First-principles data

intermetallic CoCu [P3m1, no. 156] | r²SCAN | volume per atom 11 Å³ per atom